According to r²SCAN+rVV10, monoclinic O4TaZr (10-1) (space group P2_1/c) has a vacuum work function of 4.3 eV.
According to r²SCAN+rVV10, tetragonal OsTa8 (301) (space group I4/mmm) has a vacuum work function of 4.8 eV.
According to r²SCAN, tetragonal MnMo5 (116) (space group P4/mmm) has a vacuum work function of 4.1 eV.
At the r²SCAN level, orthorhombic Pd2Te (210) (space group Pnma) shows a vacuum work function of 4.7 eV.
According to r²SCAN, monoclinic AgBa6O2 (111) (space group C2/m) has a vacuum work function of 2.4 eV.
According to r²SCAN, the (130) surface of Sc5Ir2Ga5 (space group Immm) has a vacuum work function of 3.8 eV.
At the r²SCAN level, the (10-4) surface of Zr6Co2N (space group P21/c) (no spin) shows a vacuum work function of 4.0 eV.
According to r²SCAN+rVV10, the (10-10) facet of hexagonal aluminum antimonide (AlSb) (space group P6_3/mmc) has a vacuum work function of 4.6 eV. In the lab, AlSb (zincblende, F-43m) shows a work function of 4.86 eV.
According to r²SCAN, hexagonal Co3Nb2V (10-10) (space group P6_3/mmc) has a vacuum work function of 4.2 eV.
At the r²SCAN level, tetragonal AlCa2O4 (100) (space group I4/mmm) shows a vacuum work function of 5.2 eV.
According to r²SCAN, the (105) surface of CaNi2Ge2 (space group I4/mmm) (no spin) has a vacuum work function of 3.6 eV.
According to r²SCAN, orthorhombic AgAl2Sc (010) (space group Pnma) has a vacuum work function of 4.2 eV.
According to r²SCAN, orthorhombic GeSc3Te2 (010) (space group Fddd) has a vacuum work function of 3.6 eV.
According to r²SCAN, the (001) surface of NiPt3Si4 (space group P21/m) (no spin) has a vacuum work function of 5.0 eV.
According to r²SCAN, the (110) facet of cubic perovskite strontium ferrate(IV) (space group Pm-3m) has a vacuum work function of 5.8 eV.
According to r²SCAN, the (0001) surface of Y5Ge3C (space group P63/mcm) has a vacuum work function of 2.5 eV.
According to LDA, orthorhombic Ba6Li2Zn (010) (space group Fmmm) has a vacuum work function of 2.6 eV.
At the r²SCAN level, tetragonal W7Zr (201) (space group P4/mmm) shows a vacuum work function of 4.0 eV.
According to r²SCAN, orthorhombic IrTeY4 (001) (space group Pnma) has a vacuum work function of 3.1 eV.
According to r²SCAN, the (100) surface of La3B2N4 (space group Immm) has a vacuum work function of 3.0 eV.
According to r²SCAN, monoclinic Ni3PtSi4 (001) (space group P2_1/m) (treated as non-magnetic) has a vacuum work function of 4.7 eV.
According to r²SCAN, tetragonal PdTi2V (102) (space group P4/mmm) has a vacuum work function of 4.2 eV.
According to r²SCAN, tetragonal HoP2Rh2 (111) (space group P4/nmm) has a vacuum work function of 4.4 eV.
According to GGA-PBEsol, the (110) facet of tetragonal molybdenum monoboride (MoB) (space group I4_1/amd) has a vacuum work function of 4.8 eV.
According to r²SCAN, tetragonal Ce2Sb (001) (space group I4/mmm) has a vacuum work function of 2.3 eV.
According to r²SCAN, the (10-13) surface of Sc3Ru2Au (space group P-3m1) has a vacuum work function of 3.9 eV.
At the r²SCAN+rVV10 level, tetragonal InSb2Te (110) (space group P4/mmm) shows a vacuum work function of 4.3 eV.
At the r²SCAN level, the (11-20) surface of YSc3Ni4 (space group R-3m) (no spin) shows a vacuum work function of 3.4 eV.
At the r²SCAN level, the (131) surface of LaAg4Ga2 (space group Cmmm) shows a vacuum work function of 4.0 eV.
At the r²SCAN level, the (0001) surface of C40 CrSi2 (space group P6222) (no spin) shows a vacuum work function of 4.2 eV. Experiment gives CrSi2 (C40, P6222) a work function of 3.9 eV.
At the r²SCAN+rVV10 level, orthorhombic Mn3Pd7 (151) (space group Cmmm) shows a vacuum work function of 4.8 eV.
At the r²SCAN+rVV10 level, the (10-10) surface of WRu3 (space group P63/mmc) shows a vacuum work function of 4.9 eV.